Calculated properties

Gd3InO6 in R-3 / r²SCAN / largest atomic magnetic moment: 6.84 μ_B / magnetization: 0.00 T / energy of the lowest non-ferromagnetic order relative to the ferromagnetic state: -3 meV per magnetic atom
monoclinic BaMn₂O₄ in No. 11 / r²SCAN+rVV10 / largest atomic magnetic moment: 3.23 μ_B / magnetization: 0.00 T / energy of the lowest non-ferromagnetic order relative to the ferromagnetic state: -112 meV per magnetic atom